Calculated properties

DFT-HSE06 predicts that trigonal SnZnTe₂ (P3̄m1, no. 164) (3 + 3 superlattice) has a theoretical electronic band gap of 0.00 eV. vdW-DF2 gives tetragonal Ni₃Pd₄Mn (I4/mmm, no. 139) a theoretical electronic band gap of 0.00 eV. PBEsol+DMFT predicts that orthorhombic Cu₄AgCo (Amm2, no. 38) (1 + 1 superlattice) has a theoretical electronic band gap of 0.00 eV. GW (G0W0 from HSE06) gives cubic NbKO₃ a theoretical electronic band gap of 2.98 eV. DFT-r2SCAN predicts that Cu2AlB2 (Cmmm) has a theoretical electronic band gap of 0.00 eV. BLYP predicts that monoclinic TaLaO₄ (P2/c, no. 13) has a theoretical electronic band gap of 3.92 eV. DFT-r2SCAN gives VCoGe2 (P4/nmm) a theoretical electronic band gap of 0.00 eV. DFT (LDA) gives tetragonal InCu₃ (I4/mmm, no. 139) a theoretical electronic band gap of 0.00 eV. TASK predicts that triclinic Hg₃Cd₃S₄Se₂ (P1, no. 1) (1 + 1 superlattice) has a theoretical electronic band gap of 0.96 eV. PBE0 gives RbKAgP (Ama2) a theoretical electronic band gap of 2.52 eV. DFT-HSE06 gives monoclinic ordered AgAuSn₀.₅Ge₀.₅O₂ (C2, no. 5) (1 + 1 superlattice) a theoretical electronic band gap of 1.69 eV. DFT (LDA) gives monoclinic InAuPd₃ (C2/c, no. 15) a theoretical electronic band gap of 0.00 eV. DFT-HSE06 gives AgAuIn4 (P-6m2) (1 + 1 superlattice) a theoretical electronic band gap of 0.00 eV. optB88-vdW predicts that NiAs-type SnIr has a theoretical electronic band gap of 0.00 eV. DFT-PBEsol predicts that MgPb2SnSe2S2 (Cm) (1 + 1 superlattice) has a theoretical electronic band gap of 0.25 eV. revTPSS predicts that monoclinic ordered Zr₀.₅Ti₀.₅Te₀.₂₅S₀.₂₅Se₁.₅ (Pm, no. 6) (1 + 1 superlattice) has a theoretical electronic band gap of 0.00 eV. DFT (LDA) gives B2 GaRh a theoretical electronic band gap of 0.00 eV. DFT-HSE06 predicts that AgLaPdPtAl2 (P2/m) (1 + 1 superlattice) has a theoretical electronic band gap of 0.00 eV. DFT-PBEsol predicts that Ni4InSb (F-43m) has a theoretical electronic band gap of 0.00 eV. HSE06+D3(BJ) gives ZrSnS2TeSe (Pm) (1 + 1 superlattice) a theoretical electronic band gap of 0.00 eV. WC gives tetragonal CdBaSb₂ (P4/nmm, no. 129) a theoretical electronic band gap of 0.00 eV. HSE12s predicts that VMoNi4 (Pmmm) (1 + 1 superlattice) has a theoretical electronic band gap of 0.00 eV. DFT-HSE06 predicts that orthorhombic ordered Hf₂CrZn₀.₅Cd₀.₅ (Pmmm, no. 47) (1 + 1 superlattice) has a theoretical electronic band gap of 0.00 eV. evGW@r2SCAN predicts that tetragonal Ga₃P₂As (I4̄m2, no. 119) has a theoretical electronic band gap of 2.11 eV.